Simulation summary

1. cubic Si (#227), Mn replacing Si at a full screw dislocation, Burgers vector 1/2⟨110⟩, line along ⟨110⟩, core structure: glide set, reconstructed with a double period, one defect per 15.4 Å of line: r²SCAN distance from Mn to its nearest atom (at the core, charge 0) 2.42 Å, Löwdin charge of Mn (at the core, charge 0) 0.85 e, Hirshfeld moment of Mn (at the core, charge 0) 3.54 μB, distance of its best site from the core's centre (charge 0) 2.6 Å, excess Voronoi volume of its best site in the clean core (charge 0) 4.8 %